Computed values

| compound | space group | system | functional | remark | density of states N(E) averaged over approximately E$_{F}$ ± 0.2 eV [states/eV per atom] |
|---|---|---|---|---|---|
| antifluorite Mg2Sn | Fm-3m | - | optB88-vdW | - | 0.076 |
| ZrBaPI | R3m, No. 160 | -2.4% biaxial strain in the (10-10) plane | GGA-PBE | doubtful | 0.322 |